Sn(C2O4)(OH)4²⁻ ion in water solution, octahedral, singlet, ligand bound by 2 carboxyl O; ligand, in any protonation state: oxalate
functional: B3LYP-D4/C-PCM with no outer waters
Sn–O_carboxyl bond distance: 2.192 Å
shortest Sn–O(hydroxo) bond distance: 2.047 Å
maximum Sn–OH bond distance: 2.053 Å